First-principles data

* gaseous C5Me5, name: pentamethylcyclopentadienyl radical: G0W0@ωB97X-D3(BJ)//ωB97X-D3(BJ) (remark: not checked against measurements) binding energy of occupied level 1, counted from the highest, with levels of like energy grouped 7.3 eV, binding energy of occupied level 2, counted from the highest, with levels of like energy grouped 10.6 eV, binding energy of occupied level 3, counted from the highest, with levels of like energy grouped 11.4 eV, binding energy of occupied level 4, counted from the highest, with levels of like energy grouped 11.5 eV, binding energy of occupied level 5, counted from the highest, with levels of like energy grouped 12.1 eV, binding energy of occupied level 6, counted from the highest, with levels of like energy grouped 12.6 eV
* gaseous Y(NHMe)3, name: tris(methylamido)yttrium: G0W0@ωB97X-D3(BJ)//ωB97X-D3(BJ) (remark: not checked against measurements) binding energy of occupied level 1, counted from the highest, with levels of like energy grouped 8.0 eV, binding energy of occupied level 2, counted from the highest, with levels of like energy grouped 8.3 eV, binding energy of occupied level 3, counted from the highest, with levels of like energy grouped 10.6 eV, binding energy of occupied level 4, counted from the highest, with levels of like energy grouped 11.1 eV, binding energy of occupied level 5, counted from the highest, with levels of like energy grouped 13.2 eV, binding energy of occupied level 6, counted from the highest, with levels of like energy grouped 13.6 eV
* gaseous Zn(SiCl3)Cl, name: chloro(trichlorosilyl)zinc: G0W0@ωB97X-D3(BJ)//ωB97X-D3(BJ) binding energy of occupied level 1, counted from the highest, with levels of like energy grouped 10.7 eV
* gaseous WO(NH2)2, name: diamidooxotungsten: G0W0@ωB97X-D3(BJ)//ωB97X-D3(BJ) (remark: not checked against measurements) binding energy of occupied level 1, counted from the highest, with levels of like energy grouped 6.9 eV, binding energy of occupied level 2, counted from the highest, with levels of like energy grouped 10.5 eV, binding energy of occupied level 3, counted from the highest, with levels of like energy grouped 11.3 eV, binding energy of occupied level 4, counted from the highest, with levels of like energy grouped 11.9 eV, binding energy of occupied level 5, counted from the highest, with levels of like energy grouped 12.4 eV, binding energy of occupied level 6, counted from the highest, with levels of like energy grouped 12.7 eV
* gaseous Hf(NEtMe)4, name: tetrakis(ethylmethylamido)hafnium (TEMAH): G0W0@ωB97X-D3(BJ)//ωB97X-D3(BJ) (remark: not checked against measurements) binding energy of occupied level 1, counted from the highest, with levels of like energy grouped 7.6 eV, binding energy of occupied level 2, counted from the highest, with levels of like energy grouped 8.2 eV, binding energy of occupied level 3, counted from the highest, with levels of like energy grouped 10.6 eV, binding energy of occupied level 4, counted from the highest, with levels of like energy grouped 10.7 eV, binding energy of occupied level 5, counted from the highest, with levels of like energy grouped 11.1 eV, binding energy of occupied level 6, counted from the highest, with levels of like energy grouped 12.2 eV
* gaseous Mg(thd), name: (2,2,6,6-tetramethyl-3,5-heptanedionato)magnesium: G0W0@ωB97X-D3(BJ)//ωB97X-D3(BJ) (remark: not checked against measurements) binding energy of occupied level 1, counted from the highest, with levels of like energy grouped 6.4 eV, binding energy of occupied level 2, counted from the highest, with levels of like energy grouped 8.7 eV, binding energy of occupied level 3, counted from the highest, with levels of like energy grouped 9.6 eV, binding energy of occupied level 4, counted from the highest, with levels of like energy grouped 10.9 eV, binding energy of occupied level 5, counted from the highest, with levels of like energy grouped 11.8 eV, binding energy of occupied level 6, counted from the highest, with levels of like energy grouped 11.9 eV
* gaseous Hf(NH2)4, name: tetraamidohafnium: G0W0@ωB97X-D3(BJ)//ωB97X-D3(BJ) (remark: not checked against measurements) binding energy of occupied level 1, counted from the highest, with levels of like energy grouped 9.1 eV, binding energy of occupied level 2, counted from the highest, with levels of like energy grouped 9.4 eV, binding energy of occupied level 3, counted from the highest, with levels of like energy grouped 9.8 eV, binding energy of occupied level 4, counted from the highest, with levels of like energy grouped 12.5 eV, binding energy of occupied level 5, counted from the highest, with levels of like energy grouped 13.3 eV, binding energy of occupied level 6, counted from the highest, with levels of like energy grouped 15.7 eV
* gaseous Mo(C4H6)(CO)4, name: (butadiene)tetracarbonylmolybdenum: G0W0@ωB97X-D3(BJ)//ωB97X-D3(BJ) (remark: not checked against measurements) binding energy of occupied level 1, counted from the highest, with levels of like energy grouped 7.5 eV, binding energy of occupied level 2, counted from the highest, with levels of like energy grouped 8.0 eV, binding energy of occupied level 3, counted from the highest, with levels of like energy grouped 8.3 eV, binding energy of occupied level 4, counted from the highest, with levels of like energy grouped 10.0 eV, binding energy of occupied level 5, counted from the highest, with levels of like energy grouped 12.0 eV, binding energy of occupied level 6, counted from the highest, with levels of like energy grouped 13.5 eV
* gaseous InMe2, name: dimethylindium: G0W0@ωB97X-D3(BJ)//ωB97X-D3(BJ) (remark: not checked against measurements) binding energy of occupied level 1, counted from the highest, with levels of like energy grouped 6.9 eV, binding energy of occupied level 2, counted from the highest, with levels of like energy grouped 8.9 eV, binding energy of occupied level 3, counted from the highest, with levels of like energy grouped 9.6 eV, binding energy of occupied level 4, counted from the highest, with levels of like energy grouped 12.1 eV, binding energy of occupied level 5, counted from the highest, with levels of like energy grouped 12.8 eV, binding energy of occupied level 6, counted from the highest, with levels of like energy grouped 13.8 eV
* gaseous ZnCpMe, name: (cyclopentadienyl)(methyl)zinc: G0W0@ωB97X-D3(BJ)//ωB97X-D3(BJ) binding energy of occupied level 1, counted from the highest, with levels of like energy grouped 8.7 eV
* gaseous TiCl2(OtBu), name: (tert-butoxo)dichlorotitanium: G0W0@ωB97X-D3(BJ)//ωB97X-D3(BJ) (remark: not checked against measurements) binding energy of occupied level 1, counted from the highest, with levels of like energy grouped 8.6 eV, binding energy of occupied level 2, counted from the highest, with levels of like energy grouped 11.0 eV, binding energy of occupied level 3, counted from the highest, with levels of like energy grouped 11.4 eV, binding energy of occupied level 4, counted from the highest, with levels of like energy grouped 11.7 eV, binding energy of occupied level 5, counted from the highest, with levels of like energy grouped 11.8 eV, binding energy of occupied level 6, counted from the highest, with levels of like energy grouped 11.9 eV
* gaseous GaCl(OMe), name: chloro(methoxo)gallium: G0W0@ωB97X-D3(BJ)//ωB97X-D3(BJ) (remark: not checked against measurements) binding energy of occupied level 1, counted from the highest, with levels of like energy grouped 8.9 eV, binding energy of occupied level 2, counted from the highest, with levels of like energy grouped 10.9 eV, binding energy of occupied level 3, counted from the highest, with levels of like energy grouped 11.2 eV, binding energy of occupied level 4, counted from the highest, with levels of like energy grouped 11.8 eV, binding energy of occupied level 5, counted from the highest, with levels of like energy grouped 11.9 eV, binding energy of occupied level 6, counted from the highest, with levels of like energy grouped 11.9 eV
* gaseous GeF4(OH2), name: aquatetrafluorogermanium: G0W0@ωB97X-D3(BJ)//ωB97X-D3(BJ) binding energy of occupied level 1, counted from the highest, with levels of like energy grouped 14.4 eV, binding energy of occupied level 2, counted from the highest, with levels of like energy grouped 14.9 eV, binding energy of occupied level 3, counted from the highest, with levels of like energy grouped 15.5 eV, binding energy of occupied level 4, counted from the highest, with levels of like energy grouped 16.0 eV, binding energy of occupied level 5, counted from the highest, with levels of like energy grouped 16.7 eV, binding energy of occupied level 6, counted from the highest, with levels of like energy grouped 17.7 eV
* gaseous Ta(NtBu)Br, name: bromo(tert-butylimido)tantalum: G0W0@ωB97X-D3(BJ)//ωB97X-D3(BJ) (remark: not checked against measurements; a ground state's spin is unsure; spin-contaminated) binding energy of occupied level 1, counted from the highest, with levels of like energy grouped 7.3 eV, binding energy of occupied level 2, counted from the highest, with levels of like energy grouped 9.8 eV, binding energy of occupied level 3, counted from the highest, with levels of like energy grouped 11.1 eV, binding energy of occupied level 4, counted from the highest, with levels of like energy grouped 12.2 eV, binding energy of occupied level 5, counted from the highest, with levels of like energy grouped 12.3 eV, binding energy of occupied level 6, counted from the highest, with levels of like energy grouped 12.8 eV
* gaseous Ru(MeCp)H, name: hydrido(methylcyclopentadienyl)ruthenium: G0W0@ωB97X-D3(BJ)//ωB97X-D3(BJ) (remark: not checked against measurements) binding energy of occupied level 1, counted from the highest, with levels of like energy grouped 7.3 eV, binding energy of occupied level 2, counted from the highest, with levels of like energy grouped 7.6 eV, binding energy of occupied level 3, counted from the highest, with levels of like energy grouped 7.9 eV, binding energy of occupied level 4, counted from the highest, with levels of like energy grouped 9.1 eV, binding energy of occupied level 5, counted from the highest, with levels of like energy grouped 9.9 eV, binding energy of occupied level 6, counted from the highest, with levels of like energy grouped 10.4 eV
* gaseous GaF, name: gallium monofluoride: G0W0@ωB97X-D3(BJ)//ωB97X-D3(BJ) binding energy of occupied level 1, counted from the highest, with levels of like energy grouped 10.5 eV
* gaseous Si(NMe2)(OEt), name: (dimethylamido)(ethoxo)silicon: G0W0@ωB97X-D3(BJ)//ωB97X-D3(BJ) binding energy of occupied level 1, counted from the highest, with levels of like energy grouped 8.7 eV, binding energy of occupied level 2, counted from the highest, with levels of like energy grouped 9.0 eV, binding energy of occupied level 3, counted from the highest, with levels of like energy grouped 11.2 eV, binding energy of occupied level 4, counted from the highest, with levels of like energy grouped 11.6 eV, binding energy of occupied level 5, counted from the highest, with levels of like energy grouped 13.1 eV, binding energy of occupied level 6, counted from the highest, with levels of like energy grouped 13.5 eV
* gaseous PEt3, name: triethylphosphine: G0W0@ωB97X-D3(BJ)//ωB97X-D3(BJ) binding energy of occupied level 1, counted from the highest, with levels of like energy grouped 8.5 eV, binding energy of occupied level 2, counted from the highest, with levels of like energy grouped 10.8 eV, binding energy of occupied level 3, counted from the highest, with levels of like energy grouped 12.5 eV, binding energy of occupied level 4, counted from the highest, with levels of like energy grouped 12.9 eV, binding energy of occupied level 5, counted from the highest, with levels of like energy grouped 13.1 eV, binding energy of occupied level 6, counted from the highest, with levels of like energy grouped 13.8 eV
* gaseous Sc(NH2)2, name: diamidoscandium: G0W0@ωB97X-D3(BJ)//ωB97X-D3(BJ) (remark: not checked against measurements) binding energy of occupied level 1, counted from the highest, with levels of like energy grouped 5.8 eV, binding energy of occupied level 2, counted from the highest, with levels of like energy grouped 9.3 eV, binding energy of occupied level 3, counted from the highest, with levels of like energy grouped 12.0 eV, binding energy of occupied level 4, counted from the highest, with levels of like energy grouped 12.6 eV, binding energy of occupied level 5, counted from the highest, with levels of like energy grouped 15.6 eV, binding energy of occupied level 6, counted from the highest, with levels of like energy grouped 25.2 eV
* gaseous MnCl, name: manganese monochloride: G0W0@ωB97X-D3(BJ)//ωB97X-D3(BJ) (remark: not checked against measurements) binding energy of occupied level 1, counted from the highest, with levels of like energy grouped 8.0 eV, binding energy of occupied level 2, counted from the highest, with levels of like energy grouped 11.0 eV, binding energy of occupied level 3, counted from the highest, with levels of like energy grouped 11.1 eV, binding energy of occupied level 4, counted from the highest, with levels of like energy grouped 11.9 eV, binding energy of occupied level 5, counted from the highest, with levels of like energy grouped 12.1 eV, binding energy of occupied level 6, counted from the highest, with levels of like energy grouped 14.3 eV
* gaseous As(OH)3, name: trihydroxyarsine: G0W0@ωB97X-D3(BJ)//ωB97X-D3(BJ) binding energy of occupied level 1, counted from the highest, with levels of like energy grouped 10.8 eV, binding energy of occupied level 2, counted from the highest, with levels of like energy grouped 11.8 eV, binding energy of occupied level 3, counted from the highest, with levels of like energy grouped 12.4 eV, binding energy of occupied level 4, counted from the highest, with levels of like energy grouped 12.8 eV, binding energy of occupied level 5, counted from the highest, with levels of like energy grouped 13.7 eV, binding energy of occupied level 6, counted from the highest, with levels of like energy grouped 14.4 eV
* gaseous OsCl3, name: osmium trichloride: G0W0@ωB97X-D3(BJ)//ωB97X-D3(BJ) (remark: not checked against measurements) binding energy of occupied level 1, counted from the highest, with levels of like energy grouped 9.2 eV, binding energy of occupied level 2, counted from the highest, with levels of like energy grouped 9.5 eV, binding energy of occupied level 3, counted from the highest, with levels of like energy grouped 10.0 eV, binding energy of occupied level 4, counted from the highest, with levels of like energy grouped 10.3 eV, binding energy of occupied level 5, counted from the highest, with levels of like energy grouped 10.5 eV, binding energy of occupied level 6, counted from the highest, with levels of like energy grouped 11.8 eV